compound	symmetry	case	method	remark	result
HCHO on the (211) surface of iridium	-	-	detailed balance with unit sticking on rev-vdW-DF2	this method missed its lab check on binding energies	log10 of the desorption rate constant in s⁻¹ (200 °C) -1.4; log10 of the desorption rate constant in s⁻¹ (300 °C) 1.7; log10 of the desorption rate constant in s⁻¹ (400 °C) 3.9
LaNiIn4	Cmcm	r2SCAN structure, axes a < c < b	LAK	-	product ρλ of resistivity and mean free path (constant mean free path, along a) 15.4 ×10⁻¹⁶ Ω m²; product ρλ of resistivity and mean free path (constant mean free path, along b) 32.9 ×10⁻¹⁶ Ω m²; product ρλ of resistivity and mean free path (constant mean free path, along c) 17.9 ×10⁻¹⁶ Ω m²; product ρλ of resistivity and mean free path (constant mean free path, from the conductivity's mean over directions) 19.9 ×10⁻¹⁶ Ω m²
isolated slab with 6 metal-atom layers built from bulk P21/c ZrO₂ in the (001) orientation	-	2 NH₃ adsorbed on each surface per 27 Å² cell	HSE06 on r2SCAN+rVV10 geometries	not checked against measurements; sensitive to the arrangement of H	magnitude of the difference between its faces' vacuum levels 0.00 eV; change in ionisation energy from the bare film (from the bulk band edge, mean of both faces) -3.01 eV
thermally activated atomic layer deposition of TiSi₂ on (111)-oriented, silicon-terminated C54-TiSi₂ via consecutive TiI₄, SiH₄ and H₂ exposures	-	doses: 10 Pa for 2 s then 100 Pa for 10 s then 100 Pa for 10 s, with 5 s purges	a mean-field microkinetic model on RPBE//rev-vdW-DF2 (worse than guessing on published processes)	this model missed its lab check; some by-products' volatility is assumed; saturation is unsure, as dense layers rebuild the surface; no growth of TiSi2; that may be false, as this functional puts deposition too far uphill	net Si growth per cycle (400 °C) 0.011 atoms/nm²; net Ti growth per cycle (400 °C) 0.0055 atoms/nm²